Simulation summary

crystal  system  method  remark  energy relative to the polar phase [meV per 5-atom cell]
In2S3 (monolayer, structure type α-In2Se3)  at -2% biaxial strain, in a form with sixfold metals and the middle anion moved towards a lower metal, on the polar form's lattice  r²SCAN  not checked against measurements  -37.87
1L α-In2Se3  at -2% biaxial strain, in a form that is polar, but stacked as AbBaC, on the polar form's lattice  LDA  not checked against measurements  15.00